Simulation summary

* monoclinic C2 Nb1 V1 W2 [Pm, No. 6], at the lattice parameters of TaNbW2C2: r²SCAN electron-phonon coupling constant λ 0.395, electrons' mean free path at 300 K 6.726 nm
* tetragonal Ge1 Mg2 Sb4 Si1 [I-4, No. 82]: evGW@r2SCAN theoretical band gap 1.31 eV
* TaWNi [Ima2]: HISS volume 14.5 Å³ per atom
* monoclinic P3 Sb1 Si2 Zn2 [C2, No. 5]: PBEsol lowest optical phonon at the zone centre (negative if imaginary) 81.52 cm⁻¹